According to HSE06+D3, SbAlCl₆ in C2/m ((010) in-plane biaxial strain of +1%, no out-of-plane cell relaxation) has a calculated minimum direct energy gap of 4.626 eV, an energy relative to the unstrained structure of 0.109 meV per atom and a mean in-plane stress σ_∥ (positive = tensile) of 0.080 GPa.
At the hybrid DFT (HSE06) level, cubic ZnTe ([110]–[001] shear strain: +3.6%) shows a calculated minimum direct energy gap of 2.025 eV, an orientationally averaged effective hole mass (harmonic average) of 0.252 m_0, an energy relative to the unstrained structure of 3.758 meV per atom and a tangential stress of 1.151 GPa. As measured, unstrained ZnTe (F-43m) has a hole mass of 0.6 m_e (300 K). As measured, unstrained ZnTe (cubic, F-43m) has a band gap of 2.28 eV (300 K, direct).
At the hybrid DFT (HSE06) level, antiperovskite Sr₃SnO in Pm3̄m ([110]–[001] shear strain: +3%) shows a calculated minimum direct energy gap of 0.207 eV, an energy relative to the unstrained structure of 3.267 meV per atom and a tangential stress of 1.285 GPa.
According to DFT (r2SCAN), CsRbSn₂O₃ in R3̄m ([11̄00]–[0001] shear strain: +1.2%) has a calculated minimum direct energy gap of 1.395 eV.
According to DFT (PBEsol), Cd₃Zn₃S₂Se₄ in Pm (under biaxial strain of +0.8% in the (001) plane) has a calculated minimum direct energy gap of 0.683 eV.
At the DFT (PBEsol) level, SrO₂ in I4/mmm (-2% axial strain in the [100] direction) shows a calculated minimum direct energy gap of 2.740 eV.
According to HSE12s, TlSeS in P2₁/c (remark: doubtful: the cell's symmetry or starting geometry may have kept it from a lower structure) has a calculated minimum direct energy gap of 1.567 eV.
At the HSE06+D3(BJ) level, C₈H₇SbO₂ in P2₁ shows a calculated minimum direct energy gap of 3.299 eV.